Calculated properties

At the GGA-PBE level, the (001) surface of orthorhombic Ag2SO4 in Fddd (6.1 Å film) shows an electron affinity of 4.77 eV. At the GGA-PBE level, the (001) surface of ordered Si0.5Sn0.5 in Pmma (12.1 Å film, hydrogen-capped) shows an electron affinity of 3.94 eV.